Q: What does r2SCAN+SOC give for the (001) surface of Ba2Sr6Ca [C2/m] (11.9 Å film)?
A: The average DOS within approximately ±0.2 eV of the Fermi level is 1.543 states/eV per atom.

Q: What does HSE06 give for Ca2AgIn8 [P4/mmm]?
A: The average DOS within approximately ±0.4 eV of the Fermi level is 0.369 states/eV per atom.

Task: estimate the MS-PBEl result for MgTb [Pm-3m].
Answer: total magnetic moment per atom 3.22 μB/atom

Task: estimate the r2SCAN+rVV10 result for a neutral vacant zirconium site (Vac$_{\mathrm{Zr}}$) (site 2 of 2) in monoclinic RuTiZr$_{2}$N$_{4}$ [P2$_{1}$/m, no. 11] (relative to the pure elements, supercell of 32 atoms) (remark: doubtful: it includes the strain energy of another functional's geometry).
Answer: E$_{f}$ 3.74 eV

Task: estimate the HSE06+D3(BJ) result for monoclinic niobium triselenide [P2$_{1}$/m, no. 11].
Answer: calculated band gap 0.00 eV

Task: estimate the PET-OMat-S (machine-learned potential) result for As substituting for Se (site 1 of 3) in Rb2Sb2SSe3 [P1] (1 in 12).
Answer: substitution energy 1.68 eV

Q: What does BEEF-vdW give for tetragonal Ga$_{4}$Ag$_{2}$VZr [P4mm, no. 99]?
A: The calculated band gap is 0.00 eV.

Task: estimate the vdW-DF-cx result for Rh substituting for Ru in B2 TiRu [Pm-3m] (1 in 16).
Answer: average DOS within approximately ±0.4 eV of the Fermi level 0.387 states/eV per atom

Q: What does HSE06+D3(BJ) give for Se substituting for S (site 1 of 8) in TaW2MoS8 [Cm] (1 in 32)?
A: The average DOS within approximately ±0.4 eV of the Fermi level is 0.175 states/eV per atom.

Q: What does r2SCAN give for MoWSi2Ge2 [Cmmm]?
A: The mean W–neighbor distance (10 nearest neighbors) is 2.658 Å.

Task: estimate the HSE06 result for the orthorhombic Sc$_{2}$SiSe(001) surface [Cmcm, no. 63] (thickness t = 5.6 Å).
Answer: work function 3.40 eV

Task: estimate the HSE06 result for a neutral F vacancy in Sr3SeF3 [R-3] (28-atom cell).
Answer: calculated largest gap near E$_{F}$ 1.877 eV, calculated energy gap between occupied and unoccupied states 0.996 eV, net μ$_{spin}$ per cell 1 μB and highest spin moment of any atom 0.021 μB

Task: estimate the r2SCAN result for the (100) surface of Ba3Rh [Cmcm] (10.6 Å film).
Answer: specific surface energy 0.51 J/m^2

Q: What does GW (G0W0 from r2SCAN) give for trigonal Ge$_{2}$Bi$_{2}$Se$_{5}$ [P-3m1, no. 164]?
A: The calculated smallest valence-to-conduction band gap at the same k-point is 0.613 eV.

Q: What does PBEsol give for MgPd2Sb [Fm-3m]?
A: The formation enthalpy is -0.61 eV atom⁻¹.

Q: What does PBEsol give for a neutral vacant selenium site (Vac$_{\mathrm{Se}}$) in a sheet of ordered HfS$_{1.6}$Se$_{0.4}$ (relative to the pure elements, supercell of 30 atoms)?
A: The E$_{f}$ is 3.24 eV.